First-principles data

| Crystal | Case | Method | Shortest interfacial H–Ta bond, adsorbate H to surface Ta [Å] | Shortest interfacial H–Al bond, adsorbate H to surface Al [Å] |
|---|---|---|---|---|
| atomic H adsorbed on Al-terminated Al3Ta(110) precovered with 3.6 N(CH3)2 per nm² | 1.4 nm² cell | rev-vdW-DF2 | 1.83 | 1.90 |